PBEsol predicts that the band of the Ge-H stretch of GeH bonded to three Si (one mode per cell) at the reacting site after the step AsH3(g) → AsH2* + H* (at neighbouring atoms of two dimers in one row (bare Ge and bare Ge)) on Si(001)-2×1 surface without adsorbates (simulation cell of 2.4 nm²) (remark: the product may have lower forms) has a mean length of the stretching bonds of 1.542 Å.